Q: What does r2SCAN meta-GGA give for K2Cd(TeO3)2 [R-3m]?
A: The electrons per atom (filled shells, Te 5p) is 2.0, the band centre from the valence band top (filled shells, Te 5p) is -3.60 eV, the electrons per atom (filled shells, O 2p) is 5.1 and the band centre from the valence band top (filled shells, O 2p) is -1.87 eV.

Q: What does r2SCAN meta-GGA give for Mg8In3Bi2 [Cmmm]?
A: The electrons per atom (filled shells, In 5s) is 1.6, the band centre from the Fermi level (filled shells, In 5s) is -5.72 eV, the electrons per atom (filled shells, In 5p) is 3.4, the band centre from the Fermi level (filled shells, In 5p) is -2.64 eV, the electrons per atom (filled shells, Bi 6s) is 1.9 and the band centre from the Fermi level (filled shells, Bi 6s) is -11.55 eV.

Task: estimate the r²SCAN+rVV10 result for CH3Cl3Te [P21/c].
Answer: electrons per atom (filled shells, C 2p) 3.5, band centre from the valence band top (filled shells, C 2p) -4.15 eV, electrons per atom (filled shells, H 1s) 0.6, band centre from the valence band top (filled shells, H 1s) -4.50 eV, electrons per atom (filled shells, Te 5s) 1.8 and band centre from the valence band top (filled shells, Te 5s) -10.48 eV

Task: estimate the r²SCAN+rVV10 result for LiTlO [Pmmn].
Answer: electrons per atom (filled shells, Tl 6s) 1.5, band centre from the valence band top (filled shells, Tl 6s) -4.13 eV, electrons per atom (filled shells, Tl 6p) 1.0, band centre from the valence band top (filled shells, Tl 6p) -2.68 eV, electrons per atom (filled shells, O 2p) 5.2 and band centre from the valence band top (filled shells, O 2p) -1.83 eV

Q: What does r2SCAN meta-GGA give for Nb3CuAl3Si2 [P-62m]?
A: The electrons per atom (filled shells, Nb 4d) is 4.6, the band centre from the Fermi level (filled shells, Nb 4d) is -2.66 eV, the electrons per atom (filled shells, Cu 3d) is 9.7, the band centre from the Fermi level (filled shells, Cu 3d) is -4.69 eV, the electrons per atom (filled shells, Al 3p) is 2.2 and the band centre from the Fermi level (filled shells, Al 3p) is -4.49 eV.

Task: estimate the r²SCAN+rVV10 result for C3H10Cu2N14 [#2].
Answer: electrons per atom (filled shells, Cu 3d) 9.3, band centre from the valence band top (filled shells, Cu 3d) -2.42 eV, electrons per atom (filled shells, C 2p) 2.9, band centre from the valence band top (filled shells, C 2p) -5.68 eV, electrons per atom (filled shells, N 2p) 3.3 and band centre from the valence band top (filled shells, N 2p) -5.34 eV

Task: estimate the r2SCAN meta-GGA result for the rubidium protactinium oxide Rb5PaO5 [#15].
Answer: electrons per atom (filled shells, O 2p) 5.0 and band centre from the valence band top (filled shells, O 2p) -1.35 eV

Task: estimate the r²SCAN+U result for the yttrium actinium plutonium oxide YAcPuO6 [#163].
Answer: electrons per atom (filled shells, Pu 6d) 1.6, band centre from the valence band top (filled shells, Pu 6d) -3.59 eV, electrons per atom (filled shells, Pu 5f) 4.7, band centre from the valence band top (filled shells, Pu 5f) -2.07 eV, electrons per atom (filled shells, O 2p) 4.6 and band centre from the valence band top (filled shells, O 2p) -2.50 eV